Formula, Symmetry, Case, Theory, Remark, Result
clean (10-10)-oriented GaN surface, -, "surface N atom (bonded to 3 Ga, and to B of the adsorbate; level with the adsorbate-free surface's top heavy atom) beside reacted B2H6 (rearranged), surface coverage 1.01 nm⁻²", r2SCAN ΔSCF on r2SCAN+rVV10 geometries, "its lab check passed, but had no case like this; other products may be lower", "core-level N 1s binding energy (from the vacuum level of the adsorbate-free surface, calibrated to one measured line) 402.08 eV; core-level N 1s binding-energy shift (relative to the substrate's own line) 0.29 eV; initial-state part of the N 1s shift (relative to the substrate's own line) -0.19 eV; final-state (screening) part of the N 1s shift (relative to the substrate's own line) 0.48 eV"
gas-phase dissociative ionization e⁻ + La(NH2)(OEt)2 → La(NH2)(OEt)⁺ + OEt + 2 e⁻, -, -, PBE0-D3(BJ)//ωB97X-D3(BJ), not checked against measurements; a structure keeps a stray imaginary mode, thermochemical threshold energy at 0 K 9.21 eV
hydroxylated (101) face of α-cristobalite SiO2 with 4.9 OH nm⁻² present as single silanols, -, "band of the O-H stretch of weakly hydrogen-bonded OH bonded to Si (the lower in wavenumber of 2 such; one mode per cell) at the reacting site before the step O-H* + BCl3 → O-BCl2* + HCl, cell covering 1.6 square nanometres", rev-vdW-DF2, such values missed their lab check in r2SCAN+rVV10, harmonic wavenumber 3540 cm-1
a 4-atom Mo cluster on bare monoclinic ZrO2(-111), -, "lowest form found, unreacted with the surface", rev-vdW-DF2, the same calculation in r2SCAN+rVV10 missed its lab check, energy per atom relative to the bulk metal 2.44 eV; binding energy per atom against free atoms (positive if bound) 4.32 eV; energy to split into adsorbed clusters of 2 and 2 atoms 2.84 eV
the reaction Cu(cyclo[CCHCHCHCH])(P(CH3)3)* → Cu(P(CH3)3)* + cyclo[CCHCHCHCH]* on Al/Cu-terminated η2-CuAl(001) (axes b < c < a), -, -, RPBE//rev-vdW-DF2, this method puts whole depositions too far uphill, reaction energy (each species adsorbed separately) -0.35 eV
a-Ga-Zn-O (cation ratio Ga:Zn = 1:1), -, "O atom (bonded to 2 Ga and 1 Zn; 3.75 Å from the defect) at an O vacancy with one H 2.2 Å away (charge -1; as H on metal; the missing O was bonded to 1 Ga and 3 Zn; the metals nearest to the vacant site are Zn at 1.5 Å, Zn at 1.9 Å, Zn at 2.1 Å, Ga at 2.3 Å and Ga at 3.4 Å)", LAK on r2SCAN geometries, such values missed their lab check; a learned potential made the glass; the structure isn't a minimum in HSE06; metals trap two of the electrons, quadrupole coupling C_Q of ¹⁷O 5.28 MHz
β-Si3N4(0001) with 6.0 NH2 and 6.0 NH per nm², -, "reaction N-W(NtBu)2(NMe2)* + N2H4 → N-W(NtBu)2(NHNH2)* + HNMe2 (co-reactant's ligand exchange; following N-H* + W(NtBu)2(NMe2)2 → N-W(NtBu)2(NMe2)* + HNMe2; the grafted W is bonded to one NH of the surface), 1.50 nm² cell", r2SCAN+rVV10, not checked against measurements, "adsorption energy before reaction (negative if bound) -0.51 eV; reaction energy (from the separated reactants to the separated products) 0.04 eV; reaction energy (from the separated reactants to the separated products, at the best site found) -0.06 eV; reaction energy (from the separated reactants to the adsorbed products, before desorption) -0.41 eV; desorption energy of the gaseous product 0.44 eV"
adsorbate-free Mo(110), -, "band of the rock of CH3 bonded to three Mo (mixed with the Mo-C stretch of CH3 bonded to three Mo; the lower in wavenumber of 2 such; one mode per cell) at the reacting site after the step InMe3 → InMe2* + Me*, cell covering 1.1 square nanometres", PBEsol, not checked against measurements; the product may have lower forms, "infrared intensity (per cell, field normal to the surface) 0.1 km/mol"
magnesia, "Fm-3m, No. 225", "Re_Mg defect, charge +2, spin 3/2, about Oh symmetry, nucleus: O with 1 Re at 2.04 Å and 5 Mg at 2.15 to 2.22 Å, 2.04 Å from the atom with the most spin, mean of 6 alike", DD-PBE0 on HSE06 geometries, -, isotropic ¹⁷O hyperfine coupling a -2.32 MHz; axial ¹⁷O hyperfine coupling b (A∥ = a + 2b) 3.27 MHz; quadrupole coupling eQVzz/h of ¹⁷O -3.16 MHz; net spin on the atom (in its Voronoi cell) 0.113 electrons
decomposition of Si3H8* to SiH3SiH2SiH2* + H* over silicon-terminated NiSi2(111) with preadsorbed chlorine (8.7 atoms/nm²), -, 1.15 nm² of surface per periodic cell, RPBE//rev-vdW-DF2, "the surface itself rearranges; the layer rearranges into a higher form than its reference, and a lower one may exist", "reverse activation barrier from the separately adsorbed products 0.80 eV; energy of the transition state relative to the gas-phase reactant 2.73 eV; energy of the transition state less that on the clean surface, both relative to the gas 1.56 eV"
CH2CO(ads) → CH2(ads) + CO(ads) on mixed-terminated (Al/Ru) RuAl(110), -, -, rev-vdW-DF2, the saddle is mainly another motion than the bond's breaking, C-C distance in the transition state (breaking bond) 1.49 Å; magnitude of the transition state's imaginary frequency (rigid slab) 82 cm-1; net Bader charge on the adsorbate in the transition state -0.57 e; zero-point correction to the forward barrier -0.03 eV
Fe_Zr point defect in suspended monolayer 1T-ZrSe2, -, -, r2SCAN+rVV10, "depends on the cell's size; a lower bound, as the guest's own compounds aren't counted; not checked against measurements", "formation energy when neutral (Zr-rich, with Fe from bcc Fe) 4.79 eV; formation energy when neutral (Se-rich, with Fe from bcc Fe) 0.30 eV"
HfZrO4, Pc, "Ta on Hf's site, net spin 0 μB at charge -3 and 1 μB at charge -4", DD-r2SCAN + one-dimensional multiphonon theory with HSE06 coupling, "from an extrapolated curve; the repulsion is overstated; such values missed their lab check badly, and real capture can be far faster", direct multiphonon capture cross-section at 300 K (electron capture at charge -3) 3.1e-20 cm²
amorphous In2O3, -, "In atom (bonded to 6 O at 2.08 to 2.39 Å), undefected host, quenched structure no. 5", r2SCAN, "such values missed their lab check, which had only other elements; a learned potential made the glass", quadrupole coupling C_Q of ¹¹⁵In 104 MHz; field-gradient asymmetry η 0.65
HfO2/SiO2 on strained Si0.75Ge0.25(001) with the in-plane lattice constant of Si, -, "Si atom (bonded to 1 H at 1.49 Å, 2 O at 1.63 Å and 1 Ge at 2.46 Å; bonded to the added H; 0.5 Å into the amorphous SiO2 from the Si0.75Ge0.25/SiO2 interface at the channel's upper face) at interstitial H (charge 0; spin moment 1 μB; 1.4 Å into the amorphous SiO2 from the Si0.75Ge0.25/SiO2 interface at the channel's upper face) in a stack", HSE06 ΔSCF, atoms' shifts narrowly missed their lab check; one small model of the interface; the alloy is an ordered stand-in; the mean of any spin-split line; the frozen core made Si's shifts 12% too large in test molecules, core-level Si 2p binding-energy shift (relative to the same atom without the defect) 0.14 eV
amorphous SiOₓ with x = 1.75 (modelled as Si40O70), -, "reaction Si-Si + HBr → Si-Br + H-Si of one molecule with one Si-Si bond, at one 2.35 Å bond picked as typical, with the attacked Si bonded to 3 O and 1 Si, and the leaving Si to 3 O and 1 Si at angles of 106°, 109° and 117° to the bond, at the transition state", r2SCAN+rVV10, the glass is a bond-switching model; other bonds change too, imaginary wavenumber with the rest of the glass held still 601 cm-1; distance from the attacked Si to the leaving Si 2.79 Å; distance from the attacked Si to the molecule's Br 3.01 Å; distance from the molecule's Br to the transferred H 1.95 Å; distance from the leaving Si to the transferred H 1.64 Å
clean rutile GeO2(110), -, "ordered monolayer of the phosphonic acid C10H6F17O3P (R-PO(OH)2 → RPO3H* + H*, R = 1H,1H,2H,2H-perfluorodecyl, H* on a surface anion), surface density 2.24 molecules per nm², 2 in each cell", rev-vdW-DF2, "this kind of calculation missed its lab check; sensitive to the slab's thickness; such changes were mostly too negative; protons moved, so the layer isn't quite the equation's product", "change in work function on coating (the step in the vacuum level, with no band bending) -0.86 eV"
F adatom on Si-terminated NbSi2(10-12) at an Si precoverage of 13.7 nm⁻², -, 1.53 nm² of surface per periodic cell, RPBE//rev-vdW-DF2, the same calculation in rev-vdW-DF2 missed its lab check on clean surfaces; the surface itself rearranges; the layer has a lower arrangement that the search missed, adsorption energy (negative if bound) -5.09 eV; change in adsorption energy from the clean surface (positive if weaker) -0.45 eV
H at an interstitial site in amorphous Sn-Zn oxide (Sn:Zn = 2:1 at. ratio), -, site-averaged, HSE06, a learned potential made the glass; not checked against measurements; in r2SCAN it would probably ionise first at most sites; a larger cell would probably lower r2SCAN's barrier at some sites, "lowest single-hop barrier (charge -1, H moves among the metals) 0.83 eV"
Mn_3 cluster on Ru(0001) fully covered with H occupying the fcc hollow sites, -, energetically preferred 3D or upright adsorption geometry, r2SCAN+rVV10, -, shortest Mn-Mn distance within the cluster 2.60 Å; shortest distance to a surface H atom 1.92 Å; net Bader charge on the cluster 1.35 e; net Hirshfeld spin moment on the cluster 4.6 μB; adhesion energy against the free cluster frozen in this shape (positive if bound) 5.42 eV
the sublimation 1/2 Fe2(C9H20N3)2(hmds)2(s) → FeC15H38N4Si2(g) (C9H20N3 has SMILES CCN(CC)C(=[N-])N(CC)CC), -, "molecular crystal, space group P-1, 2 formula units per primitive cell", r2SCAN+rVV10//rev-vdW-DF2, "the same calculation in rev-vdW-DF2 missed its lab check on differences between like compounds; the crystal's bond lengths may be wrong, to judge by measurements", static sublimation energy (no vibrations) 252.6 kJ/mol; sublimation enthalpy at 298 K (estimated as the static energy minus 2RT) 247.6 kJ/mol
"(2×2)-O/Ir(111), 0.25 ML in fcc hollow sites", -, "band of the bend of CH bonded to two C and Ru (the 2nd highest in wavenumber of 6 such; one mode per cell) at the reacting site after the step RuCp2 → Ru(C5H5)* + C5H5*, cell covering 1.0 square nanometres", r2SCAN+rVV10, such values missed their lab check in r2SCAN+rVV10; the product may have lower forms, harmonic wavenumber 1269 cm-1; harmonic wavenumber with D in place of H 996 cm-1
bimolecular gas-phase insertion step GeH2 + WBr5 → W(GeH2Br)Br4, -, -, ωB97M-V//ωB97X-D3(BJ), this method missed its lab check on transition metals' reaction enthalpies; strong spin-orbit coupling is left out; the bond is only partly broken in the product, reaction enthalpy at 298 K -201.2 kJ/mol; Gibbs energy of reaction at 100 °C and 1 bar -137.6 kJ/mol; Gibbs energy of reaction at 200 °C and 1 bar -120.2 kJ/mol; Gibbs energy of reaction at 300 °C and 1 bar -102.9 kJ/mol; Gibbs energy of reaction at 400 °C and 1 bar -85.7 kJ/mol
CoAl, Pm-3m, "He trapped at a vacancy of Al, He next to 8 Co and 6 Al, including the vacancy's formation, He taken from He gas, removed Al referred to the pure element", PBEsol on rescaled r2SCAN geometries, "not checked against measurements; run without spin, though r2SCAN would give the crystal moments", solution energy (without zero-point energy) 5.14 eV; solution energy (with zero-point energy from r2SCAN) 5.24 eV
bimolecular gas-phase insertion step GeH2 + Al(CH3)2Cl → Al(GeH2Cl)(CH3)2, -, -, PBE0-D3(BJ)//ωB97X-D3(BJ), the bond is only partly broken in the product, reaction enthalpy at 298 K -124.6 kJ/mol
GaN in the NaCl (B1) structure containing 25% zinc and 8.33% tungsten on the metal sites, -, "zero pressure, one Ga32Zn12W4N48 SQS", r2SCAN+rVV10, -, mean Bader charge of Ga 1.74 e; mean Bader charge of Zn 1.21 e; mean Bader charge of W 2.60 e; mean Bader charge of N -1.68 e
amorphous In-Ga-Zn oxide (In:Ga:Zn = 1:3:6), -, "O atom (neighbours Zn at 1.85 Å (which has 3 O), Ga at 1.96 Å (5 O), Zn at 1.98 Å (4 O), Zn at 2.10 Å (4 O); 3.27 Å from the defect) at an O vacancy (charge 0; the missing O was bonded to 4 Zn; nearest metals Zn at 1.6 Å, Zn at 1.8 Å, Zn at 1.9 Å, Zn at 2.6 Å and Ga at 3.5 Å)", r2SCAN ΔSCF, not checked against measurements; a learned potential made the glass, core-level O 1s binding-energy shift (relative to its element's mean in the defect-free film) -0.32 eV
rock salt GaN with Ca on 18.8% of the cation sites and compensating vacancies on 6.25% of the N sites, -, "stress-free, one quasi-random Ga39Ca9N45 cell", PBEsol, the same calculation in r2SCAN+rVV10 missed its lab check, energy relative to the wurtzite phase 397.0 meV per formula unit
Rh(100) surface reaction Cp + O → cyclo[CCHCHCHCH] + OH (all species adsorbed), -, -, RPBE//rev-vdW-DF2, -, activation barrier from the separately adsorbed reactants 1.26 eV
cubic gallium(III) antimonide, -, Cd_Ga defect, HSE06, "an unsure finite-size correction; spin-orbit coupling matters here, and is left out; may be too deep; not checked against measurements", transition level above valence band (0/-1) 0.11 eV; transition level below conduction band (0/-1) 0.77 eV
rhenium, "P6_3/mmc, No. 194", "freestanding 0.65-nm-diameter nanowire oriented along the [0001] direction, 10 atoms in one repeat length", r2SCAN, not checked against measurements, excess energy over the bulk crystal (0 K) 1.954 eV/atom; excess energy per nominal surface area (0 K) 3.45 J/m²
elemental silver, "Fm-3m, No. 225", In substituting for Ag at the (111) coherent twin boundary, RPBE on rescaled r2SCAN geometries (VASP), not checked against measurements, "segregation energy (on the site nearest the fault plane, negative if bound) -0.014 eV"